Computed values

HISS run on interstitial H near the interface of amorphous Hf0.5Zr0.5O2 on amorphous SiO2, 1.3 Å into the amorphous SiO2 from interface 1, bonded to 1 O at charge +1, bonded to 1 Si at charge -1 (remark: one site in one model; its depth differs with its charge; the same calculation in HSE06 missed its lab check) finished: transition level above valence band of amorphous Hf0.5Zr0.5O2 (+1/-1) = 4.39 eV